Task: estimate the r²SCAN result for O_i defect in amorphous In-Ga-Zn oxide, cation ratio In:Ga:Zn = 1:4:1 (at a site where it rests at charge 0 as a peroxide ion, with O bonded to Ga at 1.89 Å, In at 2.11 Å, and O bonded to Ga at 1.94 Å, Zn at 2.10 Å) (remark: a learned potential made the glass; not checked against measurements, and a related check on crystals missed; a single hole may be bound too weakly; one site in one model).
Answer: effective correlation energy U 0.06 eV

Task: estimate the rev-vdW-DF2//r2SCAN+rVV10 result for the reaction Ru(chd)(CO)3 → Ru(chd)(CO)2* + CO* (Ru(chd)(CO)3 = tricarbonyl(1,3-cyclohexadiene)ruthenium) at a full inhibitor layer of 3-hexyne (bound by hexyne → C6H9* + ½ H2; 3.2 per nm²) on Ru(0001) (clean surface) (simulation cell cross-section 1.57 nm²) (remark: not checked against measurements; a higher saddle may lie on the way; from a constrained structure, not a true saddle).
Answer: transition-state energy relative to the separated reactants 1.31 eV, energy barrier with respect to the adsorbed state 1.71 eV and transition-state destabilization by the inhibitor (positive if raised), inhibited minus uninhibited surface at their respective best sites 4.74 eV

Task: estimate the CCSD(T)//PBE0-D3(BJ) result for the gas-phase reaction MgCp2(NH2Me) → MgCp2 + MeNH2 (remark: not checked against measurements).
Answer: enthalpy of bond dissociation at 298 K 44.2 kJ/mol

Q: What does r2SCAN-D4//ωB97X-D3(BJ) give for the gas-phase ion-pair formation e⁻ + IrCp(SMe2) → Ir(SMe2)⁺ + Cp⁻ + e⁻ (remark: not checked against measurements; a ground state's spin is unsure)?
A: The thermochemical onset at 0 K is 8.67 eV.

Q: What does BEEF-vdW on rescaled rev-vdW-DF2 geometries give for inward hopping of C at the Si termination of tetragonal WSi2(112) (1.2 C/nm², most stable site at depth ≤ 2.15 Å → most stable site at 2.15–4.3 Å depth) (remark: not checked against measurements; the saddle leads to a state with a displaced host atom)?
A: The overall ΔE‡ (no ZPE correction) is 1.66 eV.

Q: What does optB88-vdW//rev-vdW-DF2 give for the reaction MoO2(acac)* → MoO(acac)* + O* on Mo(110) (acac: acetylacetonate) (remark: the same calculation in rev-vdW-DF2 missed its lab check; the barrier may be too low, as DFT didn't follow the whole path)?
A: The activation energy from the adsorbed reactant is 0.12 eV.

Q: What does r2SCAN+rVV10 give for a Cl atom (bonded to Si, and to Hf of the surface) of intact adsorbed SiCl4 on amorphous HfO2 with 6.7 OH per nm² (coverage 0.84 per nm²) (remark: one small patch, and a learned potential made the glass; at best metastable, as a reacted form is lower)?
A: The d_Cl-Si is 2.32 Å, the bond length between adsorbate Cl and surface Hf is 2.67 Å and the perpendicular height above the outermost heavy atom of the adsorbate-free substrate is -0.6 Å.

Q: What does TASK on r2SCAN geometries give for phosphorus-doped 4H-SiC (P6_3mc) with [P_Si] = 7.6×10²⁰ cm⁻³ (1.56% of that sublattice) (neutral impurity under periodic boundary conditions, cubic-like (k) site surrounded by 4 C, site-symmetry group 3m, cell held at the undoped r2SCAN lattice, without spin-orbit coupling) (remark: the same calculation in HSE06 missed its lab check; another form is close in energy, and other methods may prefer it)?
A: The Fermi level position above the VBM is 3.231 eV, the electron effective mass from the plasma frequency is 0.425 m_e and the bare plasma energy is 1.57 eV.

Q: What does ωB97M-V//r2SCAN+rVV10 give for the reaction Zr(hfac)* + F* + Hhfac(g) → Zr(hfac)2* + HF(g) at a top Zr atom (originally bonded to already come out onto the surface, 6.4 Å from its site, and has 6 F) on fluorinated monoclinic ZrO2(-111), with 18.0 F per nm² (in a rebuilt form of the surface, 1.33 nm² cell) (remark: not checked against measurements; crowded by its periodic images; the surface has many rebuilt forms, and lower ones may exist; the surface is metastable, as it has a lower form)?
A: The reaction energy of the ligand's uptake is -0.63 eV.

Q: What does B3LYP-D4/C-PCM with no outer waters give for [Ru(C2H4NO2)(H2O)4]⁺ in aqueous solution (octahedral, singlet, ligand bound by 1 amine N and 1 carboxyl O; ligand, in any protonation state: glycinate)?
A: The bond length r(O-H) at the H bearing the most positive charge is 0.971 Å, the ZPE is 451.0 kJ/mol and the coordination number of the Ru center is 6.

Q: What does RPBE//r2SCAN+rVV10 give for the removal of one surface atom as CoF3(g) on initially bare CoSi2(111), ending in a Si-Co-Si trilayer, after adsorbing 8.2 F per nm² (1.10 nm^2 surface supercell) (remark: not checked against measurements; an upper bound)?
A: The E_removal (easiest site found, any ligands from the surface) is 7.99 eV.

Q: What does r²SCAN give for InAs (F-43m) with Bi on 1.56% of the As sites (2.8×10²⁰ cm⁻³) (periodic array of neutral dopants, at the undoped r2SCAN+rVV10 lattice, no spin-orbit coupling) (remark: the same calculation in HSE06 missed its lab check)?
A: The calculated change in E_g with doping (host-like valence edge to host-like conduction edge) is -0.027 eV.

Q: What does HSE06 ΔSCF on r2SCAN+rVV10 geometries give for an N atom (in C6H17HfN2O2; bonded to 2 C and Hf; one of 2 alike) of the adsorbed product of the step O-Hf(NEtMe)3* + H2O2 → O-Hf(NEtMe)2(OOH)* + HNEtMe (earlier: Hf(NEtMe)4 binds at O-H and loses NEtMe as HNEtMe) on (101) face of alpha-cristobalite SiO2 carrying 4.9 hydroxyls per square nanometre as single silanols (at a coverage of 0.61/nm²) (remark: its lab check passed, but had no case like this; the product may have lower forms)?
A: The N 1s XPS peak position on a binding-energy scale zeroed at the adsorbate-free surface's vacuum level and calibrated with one measured line is 402.89 eV.

Q: What does B2GP-PLYP-D3(BJ)//ωB97X-D3(BJ) give for the gas-phase dissociative ionization e⁻ + ZnMe(Me-amd) → ZnMe + Me-amd⁺ (rearranged) + 2 e⁻ (Me-amd: N,N'-dimethylacetamidinato) (remark: not checked against measurements)?
A: The thermochemical onset at 0 K is 11.87 eV.

Q: What does r²SCAN give for a free-standing 1.76 nm thick (11-20) film of TaN (P-6m2) (d = 12 ML, current parallel to [1-100], T = 300 K) (remark: not checked against measurements; magnetic here, unlike the bulk, perhaps spuriously)?
A: The ballistic electrical conductance per unit transverse length is 2.41 G₀/nm, the area-specific ballistic conductance G_bal/A is 0.106 ×10¹⁵ S/m², the area-normalized ballistic conductance relative to bulk is 2.96, the (σ/τ)/(σ/τ)_bulk at equal constant τ is 1.70 and the majority-spin ballistic conductance fraction G_maj/(G_maj + G_min) is 55 %.

Task: estimate the r2SCAN+rVV10 result for the etch step *Ti + *NH2 + HF(g) → *Ti-F + NH3(g) (HF turning NH2 into NH3; once the site has reacted with 1 HF) on TiN(111), with a full layer of NH in the places of the next N (0.93 nm^2 surface supercell).
Answer: r(Ti-F) at the TS, bond formed 2.88 Å, r(N-H) at the TS, bond formed 1.60 Å, r(F-H) at the TS, bond broken 0.98 Å, N–Ti separation at the saddle point (shortest of 3 bonds broken in the reaction) 2.23 Å, length of the longest of 3 scissile N-Ti bonds in the transition-state geometry 2.37 Å and lower bound on the imaginary frequency of the first-order saddle point 72 cm-1

Task: estimate the r²SCAN result for face-centred cubic copper (100) surface carrying one oxygen adatom per surface cell (A = 102 Å² per surface cell) (remark: not checked against measurements).
Answer: share of surface-reflected electrons that conserve k∥ 0.64 and interband share of electron reflection 0.00

Q: What does ωB97M-V/SMD//B3LYP-D4 with 12 explicit outer waters give for aqueous [Pd(NO3)(H2O)3]⁺ (square planar, singlet, ligand bound by 1 O; ligand, in any protonation state: nitrate)?
A: The total intrinsic atomic orbital (IAO) charge on the outer waters is 0.40 e.

Q: What does LC-ωPBE-D3(BJ)/SMD//B3LYP-D4 give for the rupture of the Si–N linkage of the Si(OH)2-NH moiety in a ring-shaped silicon nitride model cluster, Si(OH)2NH(SiH2NH)3, by the HF2⁻ ion in water (3 added explicit waters, c(etchant) = 1 mol/L, along the associative path) (remark: this method missed its lab check)?
A: The relative Gibbs energy of the post-reaction complex (25 °C, separated reactants as zero) is -15.2 kJ/mol.

Q: What does one-shot HSE06 on r2SCAN+rVV10 orbitals and geometries give for a free-standing (101) film of 8 cation layers cut from polar orthorhombic (Pca21) ZrO2 (polar axis c, with 2 × (O replaced by 2 F) on each face per 37 Å² cell) (remark: not checked against measurements; it may have no barrier to the lower form; only metastable)?
A: The ionisation potential shift relative to the clean slab (measured from the bulk valence band maximum, averaged over the two faces) is 2.24 eV.

Q: What does ωB97M-V//ωB97X-D3(BJ) give for the gas-phase reaction RuCp2 + SiH(OSiH3)3 → RuHCp + Si(OSiH3)3(cyclo[CHCHCHCHCH]) (second reactant: a molecular model of a hydride; surface modeled: silica) (remark: not checked against measurements)?
A: The enthalpy of the singlet transition state for step 1 of 2 relative to the separated reactants at 298 K is 134.5 kJ/mol.

Q: What does r2SCAN with HSE06 band edges give for a substitutional P atom (PSi) in Si-I (at the chemical-potential limit giving the lowest formation energy, Δμ(P) = -0.36 eV, Δμ(Si) = 0 eV (elemental references)) (remark: not checked against measurements)?
A: The formation energy E_f of the defect with charge +1 for a Fermi level at the top of the valence band is -0.30 eV and the E_form (E_F at midgap) is 0.27 eV.

Task: estimate the HSE06 ΔSCF on r2SCAN geometries result for an O atom (of a hydroxyl; neighbours Zn at 1.97 Å (which has 4 O), In at 2.12 Å (4 O), In at 2.49 Å (6 O); H at 0.975 Å; 0.97 Å from the defect) at interstitial H (charge +1; as a hydroxyl; nearest metals Zn at 2.4 Å, In at 2.6 Å, In at 2.9 Å, In at 3.1 Å and Ga at 3.2 Å) in InGaZnO4 in a low-density amorphous state at 5.24 g/cm³ (remark: a learned potential made the glass; without the cell's charged background, about 0.2 eV higher per unit of positive charge).
Answer: O 1s chemical shift in binding energy, referenced to the average of all O sites in the defect-free film 1.94 eV

Task: estimate the ωB97M-V//ωB97X-D3(BJ) result for a gas-phase ligand-exchange intermediate (reactants Pt(CH2CHCH2)2 + SiH2Cl2, products Pt(CH2CHCH2)Cl + SiH2ClCH2CHCH2) (singlet, with only the breaking Pt–C and forming Pt–Cl bonds present among the reacting bonds) (remark: not checked against measurements).
Answer: enthalpy minus the summed enthalpies of the isolated reactants, all at 298 K 33.9 kJ/mol

Task: estimate the r2SCAN+rVV10 result for the reaction Si-CH3 + HCl → Si-Cl + CH4 of one molecule with one Si-CH3 bond in organosilicate glass (SiCOH) with one methyl group to three Si (modelled as Si30C10O55H30) (at one 1.84 Å bond picked for a low transition state, with the attacked Si bonded to 3 O and 1 C, and the leaving C to 3 H and 1 Si at angles of 110°, 111° and 112° to the bond) (remark: not checked against measurements; the glass is a bond-switching model).
Answer: reactant complex energy with respect to the isolated molecule and the empty glass -0.40 eV

Task: estimate the ωB97M-V//ωB97X-D3(BJ) result for the reaction NbO(NH2)3(g) + e⁻ → NbO(NH2)2(g) + NH2⁺(g) + 2e⁻ (remark: not checked against measurements; a structure keeps a stray imaginary mode).
Answer: thermochemical onset at 0 K 15.11 eV

Q: What does PBEsol on r2SCAN geometries give for an Hf atom inserted into amorphous Ta2N (largest interstitial voids as initial sites, relaxed, arithmetic mean over sites) (remark: the same calculation in r2SCAN missed its lab check; a learned potential made the glass; other atoms move most in some hops; the glass settled further at some sites; single hops understate the barrier to diffusion)?
A: The lowest single-hop migration barrier is 2.50 eV and the saddle-point energy of the lowest-barrier hop relative to bulk Hf is 1.75 eV.

Q: What does PBE0-D3(BJ)//ωB97X-D3(BJ) give for the gas-phase electron-impact dissociative ionization NbOCl + e⁻ → Cl⁺ + NbO + 2e⁻ (remark: not checked against measurements)?
A: The thermochemical onset at 0 K is 17.38 eV.

Task: estimate the HSE06-D3(BJ)//r2SCAN+rVV10 result for the vacancy left by removing a top Ga atom (originally bonded to 5 F) and 3 F on fivefold site of GaF3(01-12) (2.01 nm^2 surface supercell) (remark: not checked against measurements).
Answer: change in energy once the other metal atoms can change sites -0.36 eV

Task: estimate the rev-vdW-DF2 on r2SCAN+rVV10 geometries result for one HF molecule in a-Si4O5N2 (at the bottleneck of one simulation cell, within a ring of 8 Si, 1 N and 7 O, centered 2.34 Å from the nearest atom of the unperturbed glass, shortest contact H···O 1.80 Å) (remark: not checked against measurements; a learned potential made the glass; for the intact gas, which may also react with the glass; one of the path's saddles is unconfirmed, so the barrier may be too low; the top is approximate, as no saddle converged).
Answer: permeation activation energy E_P (maximum along the most favorable pathway through the glass, measured from the free gas) 0.12 eV and migration barrier from the lowest-energy site to the highest saddle point on the most favorable path through the glass 0.58 eV

Q: What does ωB97M-V//ωB97X-D3(BJ) give for gaseous Bi(vinyl)2 (name: divinylbismuth)?
A: The Bi 6p character of the orbital vacated on vertical ionization is 82 %, the C 2p character of the orbital vacated on vertical ionization is 18 % and the hole-orbital RMS radius (vertical ionisation) is 2.1 Å.

Task: estimate the ωB97M-V//ωB97X-D3(BJ) result for the gas-phase dissociative ionization e⁻ + SiF2Br → SiF2 + Br⁺ + 2 e⁻ (remark: not checked against measurements).
Answer: thermochemical onset at 0 K 13.40 eV